Computed values

B2Al4N3As3 in P3m1 by DFT-PBEsol => volume 13.2 Å³/atom
tetragonal In₃P₂As in I4̄m2 by DFT-r2SCAN => volume 26.6 Å³/atom
NaGaAs in C2/m, -1% biaxial strain in the (001) plane by DFT-PBEsol => computed band gap 0.19 eV
cubic KAg₂AlF₆ in Fm3̄m by DFT-PBEsol => formation energy -2.21 eV/atom
Zn5S2SeTe2 in R3m, +1.5% uniaxial strain along [1-100] by DFT-r2SCAN => energy relative to the unstrained cell 1.291 meV/atom, uniaxial stress, positive in tension 1.164 GPa
tetragonal NbS in I4₁md by DFT-HSE06 => density of states within about 0.2 eV of the Fermi level 0.467 states/eV per atom, mean Fermi velocity 5.178 10⁵ m/s
rhombohedral Al₅P₂AsSb₂ in R3m, (0001) in-plane biaxial strain of -2% by DFT (LDA) (remark: doubtful: the gap is so narrow that the bands may be crossed or inverted) => computed band gap 0.08 eV
rhombohedral CdZnSeTe in R3m, (101̄0) in-plane biaxial strain of +0.8% by DFT-r2SCAN => strain normal to the (10-10) plane -0.716 %